Task: estimate the r2SCAN molecular dynamics result for the recoil ejection of Si from the surface of Si(100)-(2×1), with one Br on each dimer atom (kick along the outward normal to the Si atom, which has 4 Si-Si bonds to the surface and lies 3.31 Å below the highest atom, 1.18 nm² cell at 0 K, one trajectory after a recoil of 17.93 eV).
Answer: attractive force drawing Si back to the surface after 4.92 fs 5.08 eV/Å, attractive force drawing Si back to the surface after 10.21 fs 4.50 eV/Å, attractive force drawing Si back to the surface after 14.98 fs 2.71 eV/Å, attractive force drawing Si back to the surface after 21.01 fs 4.14 eV/Å, attractive force drawing Si back to the surface after 27.65 fs 6.36 eV/Å and attractive force drawing Si back to the surface after 35.64 fs 4.82 eV/Å